formula & case & method & remark & result \\
\hline
SiCl4/ZrSi2(021) (c < a < b setting, Si-terminated) & - & rev-vdW-DF2 & - & Cl–Si bond length in the adsorbate 2.04 Å \\
Si2Cl6 adsorbate on the Si termination of TiSi2(111) (C54 structure) with an existing chlorine adlayer of 8.8 atoms nm⁻² & periodic surface cell of 1.36 square nanometres & rev-vdW-DF2 & the surface itself rearranges; the layer rearranges into a lower form than its reference; the layer has a lower arrangement that the search missed; the search may have missed a lower arrangement of the layer; may include a further rebuilding of the surface & Cl–Si bond length in the adsorbate 2.05 Å; Si–Si bond length in the adsorbate 2.35 Å \\